Computed values

Q: What does r²SCAN give for tetragonal Ga2CuRh4Y in P4/mmm?
A: The a is 4.344 Å and the c-axis lattice parameter is 6.232 Å.

Task: estimate the r²SCAN result for a Ta-on-Y substitution (14-fold site) in hexagonal In2NiY6 in P-62m (site fraction 1/18).
Answer: a 8.669 Å, c-axis lattice parameter 3.759 Å, doped-site bond distance d_avg, averaged over the 2 nearest neighbours 2.420 Å and relative variation of the volume per atom -1.922 %